[r2SCAN+rVV10] R-3m KDyS2(0001) on P21/c Ba3As14(010): work of separation = 0.22 J/m², shortest distance across = 3.24 Å, interface dipole = -2.08 eV
[r2SCAN+rVV10] RuAl(110) bonded to LaScO₃(001) (remark: this method failed a lab check: a work of adhesion's change between two substrates): work of separation = 1.63 J/m², work of adhesion (at most twice the metal's surface energy) = 1.63 J/m², contact angle = 113 degrees
[r2SCAN+rVV10] Pt(001) on GeO2(0001) (quartz structure) (remark: this method failed a lab check: a work of adhesion's change between two substrates): work of separation = 0.47 J/m², work of adhesion (at most twice the metal's surface energy) = 0.47 J/m², contact angle = 144 degrees
[r2SCAN+rVV10] cubic TiN(100) on top of cubic ScNiSb(100) (remark: this method failed a lab check: work of separation): work of separation = 1.76 J/m²
[r2SCAN+rVV10] CuAu-I-type MnPt(110) on top of trigonal Se(101̄0) (remark: this method failed a lab check: work of separation): work of separation = 1.75 J/m²
[r2SCAN+rVV10] L12 ScRh₃(100) on top of cubic TaC(100): work of separation = 3.90 J/m², shortest distance across = 2.07 Å, contact potential = 1.41 eV
[r2SCAN+rVV10] cubic AlSb(110) on top of tetragonal PdS(100): work of separation = 1.59 J/m², shortest distance across = 2.26 Å, interface dipole = -0.69 eV
[r2SCAN+rVV10] P21/m HfTe3(001) on Pm-3m YMg(100): work of separation = 2.54 J/m², shortest distance across = 2.87 Å, contact potential = 1.88 eV
[r2SCAN+rVV10] cubic SrTiO₃(110) on top of cubic ScAuSn(110): work of separation = 1.59 J/m², shortest distance across = 1.94 Å, interface dipole = 0.14 eV
[r2SCAN+rVV10] rock-salt ThGe(100) on top of bct In(110): work of separation = 1.30 J/m², shortest distance across = 2.99 Å, contact potential = -0.31 eV
[r2SCAN+rVV10] rhombohedral Sb₂Te₃(0001) on top of cubic ZrO₂(111): work of separation = 0.31 J/m², shortest distance across = 3.25 Å, interface dipole = 0.03 eV
[r2SCAN+rVV10] cubic SrMg(111) on top of trigonal La₂O₂S(0001) (remark: this method failed a lab check: work of separation): work of separation = 0.78 J/m²
[r2SCAN+rVV10] cubic ScPt(110) on top of anosovite-type Ta₃N₅(001) (remark: this method failed a lab check: work of separation): work of separation = 2.77 J/m²
[r2SCAN+rVV10] Co(0001) bonded to BaSO₄(001) (remark: this method failed a lab check: a work of adhesion's change between two substrates): work of separation = 0.52 J/m², work of adhesion (at most twice the metal's surface energy) = 0.52 J/m², contact angle = 143 degrees
[r2SCAN+rVV10] hexagonal ZnS(101̄0) [4H polytype] on top of monoclinic AlNbO₄(001): work of separation = 0.55 J/m², shortest distance across = 2.05 Å, interface dipole = 0.66 eV
[r2SCAN+rVV10] cubic NbN(100) on top of cubic GaN(100) (remark: this method failed a lab check: work of separation): work of separation = 4.13 J/m²